DFT results

Compound  Symmetry  Case  Theory  Remark  Result
amorphous InGaZnO4 surface with OH at an areal density of 6.9 nm⁻²  -  surface O atom (bonded to 2 H and Zn; donating an H bond to Cl, donating 2 H bonds to O; 0.2 Å below the adsorbate-free surface's top heavy atom) beside reacted ClF3 (split into ClF2O (with O from the slab, on In) and F (on In)), surface concentration Γ = 0.86 nm⁻²  r²SCAN on r²SCAN+rVV10 geometries  one small patch, and a learned potential made the glass; the surface is metastable, as it has a lower form; other products may be lower  Bader charge on O in the ground state -1.35 e; Bader charge of O with the core hole (hole charge included) -0.85 e
α-Al2O3  R-3c, No. 167  hydrogen-magnesium pair (H_i–Mg_Al), charge state 0  DFT (r2SCAN)  -  Bader charge of one O atom 1.4 Å from the defect center -1.55 e; Bader charge of one O atom 1.6 Å from the defect center -1.64 e; 2-atom average of the O net atomic charge (Bader) at 2.1 Å from the defect center -1.65 e; 2-atom average of the Al net atomic charge (Bader) at 2.5 Å from the defect center 2.51 e; Bader charge of one O atom 2.5 Å from the defect center -1.66 e; Bader charge of one O atom 2.6 Å from the defect center -1.67 e
hydroxylated α-cristobalite SiO2(101) (single silanols, 4.9 OH/nm²)  -  surface O atom (bonded to H and Si, and to Al of the adsorbate; 0.1 Å below the adsorbate-free surface's top heavy atom) beside the adsorbed product of the step O-AlMe2* + NH3 → O-AlMe(NH2)* + CH4 (earlier: AlMe3 monomer binds at O-H and loses Me as CH4), surface concentration Γ = 0.61 nm⁻²  r²SCAN on r²SCAN+rVV10 geometries  the product may have lower forms  Bader charge on O in the ground state -1.52 e; Bader charge of O with the core hole (hole charge included) -1.06 e
monoclinic HfO2  -  substitutional magnesium impurity at the hafnium site (MgHf), charge state 0  DFT (r2SCAN)  -  Bader charge of one O atom 2.0 Å from the defect center (lower value of the 2 types at that distance) -1.38 e; Bader charge of one O atom 2.0 Å from the defect center (higher value of the 2 types at that distance) -1.32 e; Bader charge of one O atom 2.1 Å from the defect center (lower value of the 2 types at that distance) -1.37 e; Bader charge of one O atom 2.1 Å from the defect center (higher value of the 2 types at that distance) -0.74 e; average Bader charge of 2 O atoms 2.3 Å from the defect center (lower-valued of 2 types at that distance) -1.37 e; Bader charge of one O atom 2.3 Å from the defect center (higher value of the 2 types at that distance) -0.77 e